First-principles data

ZnIr3 in R-3m; r²SCAN; V/N 14.0 Å3/atom
MoSr3O6 in R-3, Mn incorporated on the Mo sublattice; the study of a defect (r²SCAN, against HSE06's band edges); mid-gap defect formation energy in the most favourable chemical-potential limit 2.43 eV
dolomite-type MgSnB2O6; r²SCAN; density 4.53 g/cm^3; E_hull (compound itself excluded from the hull) -24 meV/atom; cohesive energy per atom 5.92 eV atom⁻¹
SrSiP2(11-2) surface in C2/c; r²SCAN; γ_surf 0.76 J m⁻²
Bi2LaLi2Na in P-3m1, H interstitial; the study of a defect (r²SCAN+rVV10, against HSE06's band edges); mid-gap defect formation energy in the most favourable chemical-potential limit 0.92 eV
CuPd6Te in C2/m; r²SCAN; V/N 15.4 Å3/atom
BaMg2Ge2 in I4/mmm; r²SCAN; density 4.45 g/cm^3; E_hull (compound itself excluded from the hull) -13 meV/atom; cohesive energy per atom 3.20 eV atom⁻¹; N(EF) 0.18 per eV per atom
Zn3Sr2O5 in Immm; the study of doping limits (r²SCAN, against HSE06's band edges); EC − EF at the n-type doping limit -0.37 eV; p-type Fermi level limit above Ev 0.37 eV; lower of the n-type and p-type doping limits -0.37 eV
In2C3N6(10-11) surface in R-3c; r²SCAN+rVV10; γ_surf 0.80 J m⁻²
Sn4Ga7Mg4BiN16 in I-4; r²SCANh; heat of formation -0.39 eV atom⁻¹
titanium orthosilicate in F-43m; HSE06; calculated energy gap 5.95 eV
NiCoSi2(101) surface in P21/m, spin-restricted; r²SCAN; workfunction 5.12 eV
CoCa4O6(11-20) surface in R-3c; the study of adsorption in HSE06+D4 (starting from r²SCAN's structures); H adsorption energy (HSE06+D4) -2.08 eV
calcium-ferrite-type CaGa2O4 in Pnma, Ga vacancy; the study of a defect in HSE06 (with r²SCAN's lattice and size correction); EC − ED (HSE06) 3.54 eV; defect acceptor charge transition level (CTL) relative to EV from the HSE06 hybrid functional 1.55 eV; deepest defect energy level above the VBM or below the CBM, whichever is closer (DFT-HSE06) 2.05 eV
BiAu2Ca2(041) surface in Cmmm; r²SCAN+rVV10; γ_surf 0.77 J m⁻²
AlSb in F-43m; r²SCAN+rVV10; density 4.23 g/cm^3; E_hull (compound itself excluded from the hull) -234 meV/atom; cohesive energy per atom 3.50 eV atom⁻¹ [measured: density = 4.26 g/cm³ (300 K), cohesive energy = 165 kcal/mol (zincblende)]
FeNiLiO4 in P-1; r²SCAN; maximum local magnetic moment 2.97 μB; μ_0M_s 0.00 T; min(E_non-FM) − EFM -103 meV per magnetic atom
Mg2GaSbN4 in Pc, (230) surface; r²SCAN; γ_surf 1.58 J m⁻²
Ni7MgBi16O48 in C2/m; r²SCAN+U; B0 151 GPa
BeCdSn2As4 in I-4; r²SCAN+rVV10; V/N 24.8 Å3/atom
Ti3Ca2O8 in C2/m; HSE06; calculated energy gap 4.48 eV
Be2ZnS3 in Cmc21; HSE06; calculated smallest direct gap 4.94 eV
Li2(BF4)F in I41/amd; r²SCAN; density 2.51 g/cm^3; E_hull (compound itself excluded from the hull) 24 meV/atom; cohesive energy per atom 4.83 eV atom⁻¹
ZnIn2GeN4 in I-42m; r²SCAN; calculated energy gap 0.76 eV
Zr3Pb2S8 in C2/m; r²SCAN; total magnetic moment per atom 0.00 μ_B/atom
Pb2TiO4 in Pnma; r²SCAN; heat of formation -2.07 eV atom⁻¹
CdBa2 in I4/mmm; r²SCAN+rVV10; barrier height for layer gliding 7.40 meV Å⁻²; interlayer sliding barrier (at the harder gap if there are two) 7.40 meV Å⁻²
InCu6O8 in Fm-3m; r²SCAN; heat of formation -0.91 eV atom⁻¹
AgCuTiTe3 in C2/m; HSE06; calculated energy gap 0.60 eV
Zr2LuN3 in Immm; r²SCAN; resistivity–MFP product 10.2 10⁻¹⁶ Ω m²; resistivity × electron MFP, best axis 9.2 10⁻¹⁶ Ω m²; ρ × λ (worst-case axis) 12.5 10⁻¹⁶ Ω m²; spin polarization P of the electric current (P < 0 for minority spin) 0.00 %
LiPbInO4 in P4322; r²SCAN+rVV10; heat of formation -1.58 eV atom⁻¹
K2SiTe5 in I4/mcm; HSE06; calculated smallest direct gap 1.10 eV; calculated band gap with SOC 0.89 eV